Calculated properties

Au2Co7Y3 in No. 51, elements: metals; r²SCAN; formation energy of the most stable exchange antisite pair: 0.93 eV
sulvanite-type Cu3Se4V, elements: metals; r²SCAN; formation energy of the most stable exchange antisite pair: 2.53 eV
GeOsSm in No. 139, elements: metals; r²SCAN; formation energy of the most stable exchange antisite pair: 3.16 eV
Cd3Se2Te in No. 44, elements: metals; HSE; formation energy of the most stable exchange antisite pair: 3.90 eV
AgBaS2SeY in No. 11, elements: metals; r²SCAN; formation energy of the most stable exchange antisite pair: 2.03 eV
Ag3TaTe4 in P-43m, elements: metals; r2SCAN+rVV10 (remark: another defect is cheaper); formation energy of the most stable exchange antisite pair: 2.52 eV
B2 CoSc, elements: metals; r²SCAN; formation energy of the most stable exchange antisite pair: 3.04 eV
GeHg2Te4 in No. 82, elements: metals; r2SCAN+rVV10; formation energy of the most stable exchange antisite pair: 0.96 eV